O vacancy near the interface of HfO2/SiO2 on the Si(001) substrate, 0.7 Å into the amorphous SiO2 from interface 1, the upper (001) face of Si against SiO2, total charge 0, reaction: Si-Si + HF → Si-F + H-Si; r2SCAN+rVV10 + transition-state theory with a kT/h prefactor (remark: one path at one site in one model; an end point may not be fully relaxed; not checked against measurements); zero-point-corrected log10 of the reverse reaction rate in s⁻¹ at 125 °C -20.7; zero-point-corrected log10 of the reverse reaction rate in s⁻¹ at 400 °C -6.7
SiO2 on Si(001) (model 3), Si dangling bond (backed by three Si, a model of the Pb1 centre) near the interface, 1.0 Å into the Si from interface 1, total charge +1, reaction: Si-H → bare Si + H in a nearby bond; HISS + transition-state theory with a kT/h prefactor (remark: one path at one site in one model; the same calculation in HSE06 missed its lab check); zero-point-corrected log10 of the reverse reaction rate in s⁻¹ at 125 °C 5.5; zero-point-corrected log10 of the reverse reaction rate in s⁻¹ at 400 °C 8.7
a Si dangling bond (backed by three O) near the interface of SiO2 on the polar faces of 4H-SiC, 4.6 Å into the amorphous SiO2 from interface 1, the Si face, (0001), of 4H-SiC against SiO2, total charge 0, reaction: Si-H + NH3 → Si-NH2 + H2; r2SCAN+rVV10 + transition-state theory with a kT/h prefactor (remark: one path at one site in one model; an end point may not be fully relaxed; not checked against measurements); zero-point-corrected log10 of the reverse reaction rate in s⁻¹ at 125 °C -17.8; zero-point-corrected log10 of the reverse reaction rate in s⁻¹ at 400 °C -5.0
DB_Si (Ge2O back-bond configuration) near the Si0.75Ge0.25(001)/SiO2/HfO2 interface (Si0.75Ge0.25 at the in-plane lattice constant of Si), 0.4 Å into the Si0.75Ge0.25 from interface 4, the lower (001) face of Si0.75Ge0.25 against SiO2, total charge 0, reaction: Si-H + HF → Si-F + H2; HISS + transition-state theory with a kT/h prefactor (remark: one path at one site in one model; an end point may not be fully relaxed; the products have a lower arrangement; not checked against measurements); zero-point-corrected log10 of the reverse reaction rate in s⁻¹ at 125 °C -22.2; zero-point-corrected log10 of the reverse reaction rate in s⁻¹ at 400 °C -7.6